First-principles data

Nb3Co2Rh in Cm, at 6 GPa
functional: r2SCAN
maximum distance from Rh to its first-shell neighbors: 2.882 Å
volumetric strain: -2.569 %

BaPbF6 in R-3
functional: HSE06
CBM effective mass: 0.77 m_0

Co3GeTe4 in I-42m
functional: PET-OMat-S (machine-learned potential)
C44: 16.61 GPa
isotropic Poisson ratio (VRH): 0.321
isotropic aggregate VP: 2.832 km/s
isotropic aggregate VS: 1.453 km/s
elastic Debye temperature θD: 165.1 K

monoclinic AlNi7 in P2/m
functional: SevenNet-0 (machine-learned potential)
G_Hill: 72.23 GPa
polycrystalline Young's modulus (Hill): 194.5 GPa
isotropic Poisson ratio (VRH): 0.346
isotropic aggregate VP: 6.099 km/s
isotropic aggregate VS: 2.958 km/s
elastic Debye temperature θD: 444.9 K

W3Pt2Ni in P4/mmm
functional: PBEsol
remark: without LO-TO splitting
top zone-centre optical mode: 221 1/cm

orthorhombic Ti3TaCo4Al4 in Pmm2
functional: HISS
calculated band gap: 0.0 eV

orthorhombic GaSc2N3 in Cmcm, biaxial ε∥ = -3%, (100) plane
functional: r2SCAN
length of lattice vector a: 3.678 Å
unit cell dimension b: 18.43 Å
lattice parameter c: 4.368 Å
mass density: 4.523 g cm⁻³
mean distance to the closest neighbouring atom: 2.045 Å
minimum first-shell coordination distance d_min of Ga: 1.931 Å

UIn in P4/mmm
functional: PBEsol
isotropic aggregate VS: 2.078 km/s
elastic Debye temperature θD: 246.9 K